First-principles data

Task: estimate the r2SCAN result for the (11-22) surface plane of hexagonal TmPt2B in P6222, hexagonal.
Answer: surface energy 1.87 J/m²

Q: What does r2SCAN give for the (001) surface of Sc3PtGe3 in C2/m?
A: The surface energy is 1.30 J/m².

Q: What does r2SCAN give for the (110) surface plane of tetragonal Fe8Ir in I4/mmm, tetragonal?
A: The surface energy is 2.50 J/m².

Task: estimate the r2SCAN result for the (010) surface plane of monoclinic Fe13Co2 in C2/m, monoclinic.
Answer: surface energy 2.57 J/m²

Q: What does r2SCAN give for the (110) surface plane of monoclinic Ag2In2GeS6 in Cc, monoclinic?
A: The surface energy is 0.31 J/m².

Q: What does r2SCAN+rVV10 give for the (102) surface plane of tetragonal AgCuZnGeTe4 in I-4, tetragonal?
A: The surface energy is 0.50 J/m².

Q: What does r2SCAN+rVV10 give for the (10-1) surface plane of monoclinic fluoranil (C6O2F4) in P21/c, monoclinic?
A: The surface energy is 0.14 J/m².

Task: estimate the r2SCAN result for the (001) surface plane of tetragonal thorium oxytelluride (ThOTe) in P4/nmm, tetragonal.
Answer: surface energy 0.06 J/m²

Q: What does r2SCAN+rVV10 give for the (10-17) surface plane of rhombohedral ordered PbTe0.5Se0.5 in R-3m, rhombohedral?
A: The surface energy is 0.44 J/m².

Task: estimate the r2SCAN+rVV10 result for the (103) surface plane of orthorhombic carbonyl diazide (CON6) in Pnma, orthorhombic.
Answer: surface energy 0.14 J/m²

Task: estimate the r2SCAN result for the (021) surface of YCo3 in Cmcm.
Answer: surface energy 1.77 J/m²

Q: What does r2SCAN give for the (111) surface plane of orthorhombic La2Rh5B4 in Fmmm, orthorhombic?
A: The surface energy is 1.80 J/m².

Task: estimate the r2SCAN result for the (101) surface plane of orthorhombic GdPdZn in Pnma, orthorhombic.
Answer: surface energy 1.18 J/m²

Q: What does r2SCAN+rVV10 give for the (112) surface of ZnBeTe2 in P-4m2?
A: The surface energy is 0.49 J/m².

Q: What does r2SCAN give for the (100) surface plane of cubic TiTa3C4 in Pm-3m, cubic?
A: The surface energy is 1.69 J/m².

Q: What does r2SCAN give for the (01-11) surface plane of trigonal Sr2TeCl2 in P-3m1, trigonal?
A: The surface energy is 0.29 J/m².

Q: What does r2SCAN give for the (010) surface plane of orthorhombic La2Ir5B4 in Fmmm, orthorhombic?
A: The surface energy is 1.78 J/m².

Q: What does r2SCAN give for the (001) surface plane of tetragonal Ta5GeB2 in I4/mcm, tetragonal?
A: The surface energy is 2.66 J/m².

Q: What does r2SCAN+rVV10 give for the (021) surface plane of orthorhombic tetraarsenic trisulfide (As4S3) in Pnma, orthorhombic?
A: The surface energy is 0.17 J/m².

Q: What does r2SCAN+rVV10 give for the (101) surface plane of tetragonal ordered Mg0.5Hg0.5SnP2 in I-4, tetragonal (remark: may be polar)?
A: The surface energy is 0.88 J/m².

Task: estimate the r2SCAN result for the (010) surface plane of orthorhombic yttrium borate (YBO3) in Cmcm, orthorhombic.
Answer: surface energy 0.97 J/m²

Q: What does r2SCAN give for the (310) surface plane of tetragonal Zr5BN4 in I4/m, tetragonal?
A: The surface energy is 1.58 J/m².

Q: What does r2SCAN give for the (001) surface plane of tetragonal CeRh2B2C in I4/mmm, tetragonal?
A: The surface energy is 1.91 J/m².

Q: What does r2SCAN give for the (130) surface plane of orthorhombic V3Si2O8 in Cmce, orthorhombic (remark: may be polar)?
A: The surface energy is 1.66 J/m².